Computed values

Compound & Case & Method & Remark & Harmonic vibrational frequency [cm-1] \\
\hline
amorphous SiO$_2$ with a surface OH density of 4.1 nm⁻² & band of the twist of CH2 bonded to C and N (mixed with the wag of CH2 bonded to C and N; the higher in wavenumber of 2 such; one mode per cell) at the reacting site before the step (O)2Hf(NEtMe)2* + H2O → (O)2Hf(NEtMe)(OH)* + HNEtMe (earlier: Hf(NEtMe)4 binds at O-H and loses NEtMe as HNEtMe, then the grafted group loses NEtMe as HNEtMe to another O-H), 1.5 nm² cell & DFT-PBEsol & such values missed their lab check in r2SCAN+rVV10; one small patch, and a learned potential made the glass & 1289 \\